Calculated properties

| formula | symmetry | system | functional | remark | result |
|---|---|---|---|---|---|
| orthorhombic TiAl2 | Cmmm, orthorhombic | Ti-rich by 0.2 at.%, lattice parameter a smaller than b | RPBE + dilute-defect thermodynamics | the same calculation in r2SCAN missed its lab check on diffusion in compounds; may not be converged with the cell's size | Ea = E_f + Em for diffusion along [010] mediated by Al antisite-vacancy pairs at 300 °C, effective value 6.30 eV |
| trigonal Al3Ni2 | P-3m1, trigonal | 0.2 at.% Al-rich | PBEsol + dilute-defect thermodynamics | the same calculation in r2SCAN missed its lab check on diffusion in compounds; a lower path may exist | effective activation energy for diffusion in the basal plane via the Al antisite-vacancy pair at 300 °C (formation + migration) 2.36 eV; effective activation energy for diffusion in the basal plane via the Ni antisite-vacancy pair at 300 °C (formation + migration) 7.25 eV; total effective activation energy for diffusion perpendicular to the c axis by vacancy pairs (divacancies) at 300 °C, formation plus migration 4.39 eV |